We ran DFT (r2SCAN) on Ga₃Nb₂Zr₃ (P6₃/mcm) and found that its worst-axis ρ_0λ is 32.7 ×10⁻¹⁶ Ω m².

We ran DFT (r2SCAN) on Co₃MgTi₂ (P4/mmm) and found that its minimum Ti–Co interatomic distance is 2.47 Å and its minimum Mg–Co interatomic distance is 2.73 Å.

We ran DFT (r2SCAN) on Ag₃Ca (Pmmn) and found that its mean atomic volume is 20.6 A^3/atom.

When B₄HoW (Pbam) is calculated with r²SCAN shifted to the HSE06 gap, the n_a(589 nm) is 3.56, the refractive index along the b axis at 589 nm is 4.12 and the refractive index along the c axis at 589 nm is 3.74.

When LTT La₂NiO₄ is calculated with r²SCAN+U, the electron effective mass in the ab plane is 0.73 m_e and the electron effective mass along [001] is 1.3 m_e.

We ran r²SCAN+U shifted to the HSE06 gap on O₃VZn (Cmcm) and found that its n_a(589 nm) is 1.85, its refractive index along the b axis at 589 nm is 2.04 and its refractive index along the c axis at 589 nm is 1.90.

When Ba2IrAu3Sn4 (P-4m2) is calculated with DFT (r2SCAN), the occupation n_5p per Ba atom is 6.0, the barycentre of the filled part of the Ba 5p band referenced to the Fermi energy is -13.70 eV, the occupation n_5d per Ir atom is 8.4, the barycentre of the filled part of the Ir 5d band referenced to the Fermi energy is -2.11 eV, the occupation n_5d per Au atom is 9.7 and the barycentre of the filled part of the Au 5d band referenced to the Fermi energy is -5.04 eV.

When YNiCuGe2 (I-4m2) is calculated with DFT (r2SCAN), the minimum Cu–Ge interatomic distance is 2.38 Å, the minimum Ni–Ge interatomic distance is 2.38 Å and the minimum Y–Ge interatomic distance is 3.11 Å.